{"formula": "Al3NiPt2", "sg": "R3m", "case": "neutral Al interstitial (Al_i), 24-atom cell, from the pure elements", "xc": "PBEsol", "remark": "doubtful: a reported test of magnetic order or of stability may not show what is said of it", "E_f [eV]": -2.7}
{"formula": "La2Rh4AuAs3", "sg": "P-4m2", "case": "neutral Rh vacancy (site 3 of 3), 30-atom cell, from the pure elements", "xc": "r2SCAN", "E_f [eV]": -0.4}
{"formula": "ordered In0.75Al0.25As0.5Sb0.5", "sg": "Fmm2", "case": "neutral vacancy on the As sublattice (V_As), 32-atom cell, from the pure elements", "xc": "LDA", "remark": "doubtful: it includes the strain energy of another functional's geometry", "E_f [eV]": 2.7}
{"formula": "CdZnGeO4", "sg": "Cm", "case": "neutral F interstitial, 28-atom cell, from the pure elements", "xc": "HSE06", "remark": "doubtful: it includes the strain energy of another functional's geometry", "E_f [eV]": 0.2}
{"formula": "Ni3Mg", "sg": "P-4m2", "case": "neutral vacancy on the Ni sublattice (V_Ni) (16-fold site), 24-atom cell, Mg-rich", "xc": "r2SCAN", "E_f [eV]": 0.9}
{"formula": "Cd3PbSeTe3", "sg": "Pmm2", "case": "neutral antisite Te on the Se sublattice (Te_Se), 32-atom cell, from the pure elements", "xc": "HSE06", "E_f [eV]": 0.4}
{"formula": "AlIn3Sc3N7", "sg": "R3m", "case": "neutral vacancy on the N sublattice (V_N) (site 3 of 7), 42-atom cell, from the pure elements", "xc": "HSE06", "remark": "doubtful: it includes the strain energy of another functional's geometry", "E_f [eV]": 4.6}
{"formula": "SrAuP", "sg": "I-4m2", "case": "neutral O interstitial, 30-atom cell, from the pure elements", "xc": "r2SCAN", "E_f [eV]": -2.8}
{"formula": "Ga2Pd8Ge", "sg": "Immm", "case": "neutral O in an interstitial position (O_i), 33-atom cell, from the pure elements", "xc": "r2SCAN", "E_f [eV]": -0.5}
{"formula": "PtRu6Ta5", "sg": "C2/m", "case": "neutral vacancy on the Ta sublattice (V_Ta) (site 2 of 3), 24-atom cell, from the pure elements", "xc": "SevenNet-0 (machine-learned potential)", "E_f [eV]": 1.9}
{"formula": "Cr2Ti3C2N3", "sg": "R-3m", "case": "neutral vacancy on the N sublattice (V_N) (next to 6 Ti), 40-atom cell, from the pure elements", "xc": "PBEsol", "E_f [eV]": 3.0}
{"formula": "Li2BaCaP2", "sg": "P-3m1", "case": "neutral Ca vacancy, 54-atom cell, from the pure elements", "xc": "HSE06", "remark": "doubtful: it includes the strain energy of another functional's geometry", "E_f [eV]": 3.7}
{"formula": "Mg3La4Zn", "sg": "P4/mmm", "case": "neutral La vacancy (8-fold site), 32-atom cell, from the pure elements", "xc": "PBEsol", "E_f [eV]": 1.6}
{"formula": "NbTaN", "sg": "P-3m1", "case": "neutral Nb interstitial (Nb_i), 24-atom cell, from the pure elements", "xc": "r2SCAN+D3(BJ)", "E_f [eV]": 9.2}
{"formula": "Sr2In3", "sg": "Fdd2", "case": "neutral Sr vacancy, 30-atom cell, In-rich", "xc": "r2SCAN+SOC", "remark": "doubtful: it includes the strain energy of another functional's geometry", "E_f [eV]": 1.2}
{"formula": "InScRb2Br6", "sg": "R-3", "case": "neutral vacancy on the Rb sublattice (V_Rb), 30-atom cell, from the pure elements", "xc": "r2SCAN+rVV10", "E_f [eV]": 4.2}